LiNaO$_{2}$ (space group No. 63); RPA@r2SCAN (remark: doubtful: it includes the strain energy of another functional's geometry); energy of mixing from LiO and NaO in the P63/mmc structure 99.70 meV/atom